{"formula": "HfZr3O8", "sg": "P1", "xc": "TPSS", "remark": "doubtful: it includes the strain energy of another functional's geometry", "energy of mixing ΔE_mix (reference states: HfO2 and ZrO2, both in space group P21/c) [meV atom⁻¹]": 0.626}
{"formula": "HZO", "sg": "#7", "xc": "HSE06", "remark": "doubtful: it includes the strain energy of another functional's geometry", "energy of mixing ΔE_mix (reference states: HfO2 and ZrO2, both in space group P21/c) [meV atom⁻¹]": 1.045}